First-principles data

Pb7S2Se5 [C2/m] was studied in HSE06, where its calculated maximum gap around the Fermi energy equals 0.804 eV and its calculated HOMO-LUMO gap equals 0.804 eV. Rh substituting for Ni in Ba3NiO4 [R-3c] (1 in 4) was studied in HSE06 (remark: doubtful: the moment doesn't fit the electron count, so bands are partly filled on this k-mesh), where its calculated maximum gap around the Fermi energy equals 2.047 eV, its calculated HOMO-LUMO gap equals 0.000 eV, its net spin magnetic moment per cell equals 6 μ_B and its largest on-site spin moment equals 1.521 μ_B. Within HSE06, Ga substituting for Ge (site 3 of 5) in SnGe5S3Te3 [P1] (1 in 10) is found to have a calculated maximum gap around the Fermi energy of 0.318 eV and a calculated HOMO-LUMO gap of 0.000 eV. An As substitutional on C (site 2 of 2) in silver dicyanamide (AgC₂N₃) [Pnma] (1 of 16 replaced) was studied in PBEsol+D3(BJ), where its calculated maximum gap around the Fermi energy equals 1.531 eV and its calculated HOMO-LUMO gap equals 0.092 eV. A neutral Na-on-Tl antisite in NaTlS3 [Cm] (30-atom cell) was studied in DSH, where its calculated maximum gap around the Fermi energy equals 2.544 eV and its calculated HOMO-LUMO gap equals 2.544 eV. A Cd substitutional on Al in CsAlSe₂ [Ama2] (1 of 8 replaced) was studied in r²SCAN0, where its calculated maximum gap around the Fermi energy equals 3.479 eV, its net spin magnetic moment per cell equals 1 μ_B and its largest on-site spin moment equals 0.162 μ_B. In the lab, undoped BaSi2 (orthorhombic, BaSi2 type, Pnma) shows a band gap of 1.3 eV (300 K, indirect; one of two listed values). A Se substitutional on Si (site 3 of 3) in orthorhombic barium disilicide (1 of 16 replaced) was studied in WC, where its calculated maximum gap around the Fermi energy equals 0.500 eV and its calculated HOMO-LUMO gap equals 0.500 eV. Within HISS, CdHg₂ZnTe₄ [P-42m] is found to have a calculated maximum gap around the Fermi energy of 1.192 eV and a calculated HOMO-LUMO gap of 1.192 eV.